DFT results

Formula	System	Method	Remark	Result
Mg and Ti co-doped wurtzite GaN (8.33% and 8.33% of cation sites, respectively)	(0001)-oriented film at 0% biaxial strain, single Ga40Mg4Ti4N48 special quasirandom structure, lowest unconstrained polarization-switching path found for 48 formula units	DFT-PBEsol	not checked against measurements	ferroelectric switching barrier 96.9 meV per formula unit
polar orthorhombic (Pca21) Hf0.5Zr0.5O2	(101) film at +2% biaxial strain, one quasi-random Hf16Zr16O64 cell, uniform polarization reversal through the tetragonal structure	r2SCAN+rVV10	not checked against measurements; the tetragonal structure is distorted	ferroelectric switching barrier 43.4 meV per formula unit; Psp (half the switching charge along c) 48.1 μC/cm2; spontaneous polarization along the film normal 34.0 μC/cm2
polar orthorhombic (Pca21) Hf0.5Zr0.5O2 with Ca on 6.25% of the cation sites and compensating vacancies on 3.12% of the O sites	(001) film at 0% biaxial strain, one quasi-random Hf15Zr15Ca2O62 cell, lowest unconstrained path found for polarization reversal in 32 formula units	DFT (LDA)	not checked against measurements; the path passes a structure below both polar states	ferroelectric switching barrier 30.8 meV per formula unit
wurtzite Al0.75Sc0.25N with Zr on 6.25% of the cation sites and compensating vacancies on 2.08% of the cation sites	(0001) film at +2% biaxial strain, one quasi-random Al32Sc12Zr3N48 cell, lowest unconstrained path found for polarization reversal in 48 formula units	DFT-PBEsol	not checked against measurements	ferroelectric switching barrier 33.3 meV per formula unit
wurtzite AlN with Zn on 16.7% of the cation sites and Hf on 16.7% of the cation sites	(0001) film at +1% biaxial strain, one quasi-random Al32Zn8Hf8N48 cell, lowest unconstrained path found for polarization reversal in 48 formula units	DFT-r2SCAN	not checked against measurements	ferroelectric switching barrier 69.0 meV per formula unit
Pca2₁ HfO2 with Sc on 6.25% and V on 6.25% of the cation sites	unstressed, one Hf28Sc2V2O64 SQS, uniform polarization inversion, SA-type oxygen displacement across the cation planes, Pbcm structure on the path	DFT (LDA)	not checked against measurements	ferroelectric switching barrier 128.7 meV per formula unit; ΔE(reversed − initial), same dopant site occupancy 8.1 meV per formula unit; Psp (half the switching charge along c) 73.3 μC/cm2
polar orthorhombic (Pca21) HfO2 with Nd on 6.25% of the cation sites and compensating vacancies on 1.56% of the O sites	(111)-oriented film at +2% biaxial strain, single Hf30Nd2O63 special quasirandom structure, lowest unconstrained polarization-switching path found for 32 formula units	HSE06 on r2SCAN+rVV10 geometries	not checked against measurements	ferroelectric switching barrier 43.6 meV per formula unit
Mg-substituted polar orthorhombic HfO2 with Mg on 3.12% of cation sites, having compensating vacancies on 1.56% and uncompensated vacancies on 1.56% of its O sites	unstressed, one Hf31MgO62 SQS, +P to −P along the lowest unconstrained path located, 32 f.u. switched	DFT-r2SCAN	not checked against measurements; may be too high; a path that begins at a vacancy wasn't tried	ferroelectric switching barrier 59.8 meV per formula unit
polar orthorhombic (Pca21) HfO2 with Lu on 6.25% of the cation sites and compensating vacancies on 1.56% of the O sites	(111)-oriented film at +2% epitaxial strain, biaxial, one Hf30Lu2O63 special quasirandom structure, uniform switching through the t-phase	DFT-r2SCAN	not checked against measurements	ferroelectric switching barrier 49.3 meV per formula unit; ΔE(reversed − initial), same dopant site occupancy 9.6 meV per formula unit; Psp (half the switching charge along c) 42.3 μC/cm2
cation-deficient wurtzite AlN with 2.08% of cation sites vacant to compensate Hf on 6.25% of cation sites	(0001)-oriented film at -1% biaxial strain, single Al44Hf3N48 special quasirandom structure, lowest unconstrained polarization-switching path found for 48 formula units	DFT-PBEsol	not checked against measurements	ferroelectric switching barrier 82.0 meV per formula unit
Zn and Ti co-doped wurtzite GaN (8.33% and 8.33% of cation sites, respectively)	(0001) thin film, in-plane biaxial strain +2%, one Ga40Zn4Ti4N48 quasirandom supercell, homogeneous ferroelectric switching along the path through the planar h-BN-like configuration	HSE06 on r2SCAN+rVV10 geometries	not checked against measurements	ferroelectric switching barrier 381.1 meV per formula unit
polar orthorhombic (Pca21) HfO2 with Tb on 6.25% of the cation sites and compensating vacancies on 1.56% of the O sites	stress-free, one quasi-random Hf30Tb2O63 cell, uniform polarization reversal with the polar and spacer layers swapping roles	DFT-r2SCAN	not checked against measurements; another path to the same state is lower	ferroelectric switching barrier 67.7 meV per formula unit
polar orthorhombic (Pca2_1) HfO2, Gd on 12.5% of cation sites, Si on 6.25% of cation sites, compensating O vacancies on 3.12% of O sites	unstressed, one Hf26Gd4Si2O62 SQS, uniform polarization inversion, SA-type oxygen displacement across the cation planes, Pbcm structure on the path	HSE06 on r2SCAN+rVV10 geometries	not checked against measurements; the polar phase is strongly distorted	ferroelectric switching barrier 218.5 meV per formula unit
polar orthorhombic (Pca21) Hf0.25Zr0.75O2 with Y on 6.25% of the cation sites and compensating vacancies on 1.56% of the O sites	zero external stress, one special quasi-random Zr23Hf7Y2O63 cell, domain-wall-free switching with interchange of the spacer and polar layers	DFT (LDA)	not checked against measurements	ferroelectric switching barrier 34.1 meV per formula unit; ΔE(reversed − initial), same dopant site occupancy 17.2 meV per formula unit; Psp (half the switching charge along c) 50.6 μC/cm2
Zn and Sn co-doped wurtzite GaN (4.17% and 4.17% of cation sites, respectively)	0 GPa, one Ga44Zn2Sn2N48 quasirandom supercell, spatially uniform +P to −P switching through P6_3/mmc	DFT-PBEsol	not checked against measurements	ferroelectric switching barrier 441.9 meV per formula unit; ΔE(reversed − initial), same dopant site occupancy 1.2 meV per formula unit; Psp (half the switching charge along c) 132.3 μC/cm2
wurtzite AlN with Mg on 8.33% of the cation sites and Zr on 8.33% of the cation sites	(0001) film at +2% biaxial strain, one quasi-random Al40Mg4Zr4N48 cell, lowest unconstrained path found for polarization reversal in 48 formula units	HSE06 on r2SCAN+rVV10 geometries	not checked against measurements	ferroelectric switching barrier 69.2 meV per formula unit